NbPt9Zn2 (space group P4/mmm), Li atom occupying a Zn lattice site, substitution level 1/4
functional: PET-MAD-S 1.6 (machine-learned potential)
substitution energy: -0.27 eV

kotulskite (PdTe) (space group P63/mmc), (10-10) surface, 7.2 Å film
functional: HSE03
density of states within about 0.2 eV of the Fermi level: 0.362 states/eV per atom

CoCu6Al (space group R-3m), (11-20) surface, 4.0 Å film
functional: PBEsol
density of states within about 0.2 eV of the Fermi level: 0.728 states/eV per atom
spin polarisation near the Fermi level: -50.41 %
largest spin moment on one atom: 1.502 μB

BaAg2Zn2 (space group I4/mmm)
functional: WC
volume: 22.4 Å³ per atom